Calculated properties

| compound | system | method | shortest silicon-tungsten distance [Å] | silicon solute charge by Bader partitioning [e] | increase in normal expansion over the pure, solute-free grain boundary [Å] |
|---|---|---|---|---|---|
| Si in the core of the Σ5 (001) CSL twist boundary in bcc W | replacing W, 1.0 solute atoms per nm² | r2SCAN | 2.62 | -0.51 | 0.00 |